{"formula": "LaOSn", "sg": "P4/nmm", "case": "(100)-oriented surface, 4.0 Å thick layer", "xc": "HSEsol", "remark": "doubtful", "DOS within ~0.2 eV of EF [states/eV per atom]": 0.159}
{"formula": "ThCr2Si2-type Fe2Ge2Np", "case": "(100)-oriented surface, 4.0 Å thick layer", "xc": "PBEsol+SOC", "remark": "doubtful", "DOS within ~0.2 eV of EF [states/eV per atom]": 1.018, "maximum local spin moment [μB]": 0.727, "magnitude of the largest atomic orbital magnetic moment [μB]": 0.455}
{"formula": "ZrNi2Ge3", "sg": "I4/mmm", "case": "(101) surface, 7.7 Å film", "xc": "rev-vdW-DF2", "DOS within ~0.2 eV of EF [states/eV per atom]": 0.661}
{"formula": "Hf3Mn2Pd", "sg": "P4/mmm", "case": "(110) surface, 9.0 Å film", "xc": "HSE06 hybrid DFT", "DOS within ~0.2 eV of EF [states/eV per atom]": 0.446, "spin polarisation near the Fermi level [%]": 5.50, "maximum local spin moment [μB]": 3.886}
{"formula": "Nb2Ru", "sg": "P-3m1", "case": "(11-20) surface, 6.7 Å film", "xc": "HSE06 hybrid DFT", "remark": "doubtful", "DOS within ~0.2 eV of EF [states/eV per atom]": 0.585}
{"formula": "NNi6Zn2", "sg": "Fm-3m", "case": "(111)-oriented surface, 12.5 Å thick layer", "xc": "r²SCAN+rVV10", "DOS within ~0.2 eV of EF [states/eV per atom]": 0.444}
{"formula": "PPdSr", "sg": "P-6m2", "case": "(11-20)-oriented surface, 8.2 Å thick layer", "xc": "HSE06 hybrid DFT", "DOS within ~0.2 eV of EF [states/eV per atom]": 0.425}
{"formula": "Ag7Cu2", "sg": "P-1", "xc": "r²SCAN+SOC", "DOS within ~0.2 eV of EF [states/eV per atom]": 0.247}
{"formula": "Au2Y", "sg": "I4/mmm", "case": "(001)-oriented surface, 17.9 Å thick layer", "xc": "r2SCAN meta-GGA", "DOS within ~0.2 eV of EF [states/eV per atom]": 0.510}
{"formula": "NRhTi2", "sg": "R-3m", "case": "(11-20)-oriented surface, 5.8 Å thick layer", "xc": "r2SCAN meta-GGA", "DOS within ~0.2 eV of EF [states/eV per atom]": 0.814}
{"formula": "CrIr2Rh", "sg": "I-4m2", "case": "(100)-oriented surface, 7.5 Å thick layer", "xc": "DFT-LDA", "DOS within ~0.2 eV of EF [states/eV per atom]": 1.310, "spin polarisation near the Fermi level [%]": 24.42, "maximum local spin moment [μB]": 3.035}
{"formula": "Ag2AlCu", "sg": "P4mm", "xc": "HSE06 hybrid DFT", "DOS within ~0.2 eV of EF [states/eV per atom]": 0.212, "avg. Fermi velocity vF [10⁵ m/s]": 12.41}